DFT results

YCd2SbO6 (R3)
functional: mBJ
m_h* (harmonic average over directions): 3.372 m_e

LiK2BiF6 (R-3)
functional: r2SCAN
remark: doubtful
m_h* (harmonic average over directions): 2.979 m_e

Mg5OSe4 (I-4m2)
functional: r²SCAN+D3(BJ)
m_h* (harmonic average over directions): 1.503 m_e

Rb2K3AgO2Te (Pmm2)
functional: r2SCAN
remark: doubtful
m_h* (harmonic average over directions): 2.093 m_e

CaMg2Al6C6 (P-31m)
functional: r2SCAN
m_h* (harmonic average over directions): 0.665 m_e
highest zone-center phonon frequency of the computed cell: 739.8 1/cm
formation energy referenced to the P-3m1 phases of MgAl2C2 and CaAl2C2: 20.75 meV per atom

Cs3KS2 (P-4m2)
functional: r2SCAN
m_h* (harmonic average over directions): 2.204 m_e
highest zone-center phonon frequency of the computed cell: 176.6 1/cm

MgAlGaSnAs4 (I-4)
functional: optB86b-vdW
m_h* (harmonic average over directions): 0.130 m_e
formation energy referenced to the I-42m phases of MgGa2SnAs4 and MgAl2SnAs4: 1.382 meV per atom

GeSi9 (R3m)
functional: TPSS
m_h* (harmonic average over directions): 0.217 m_e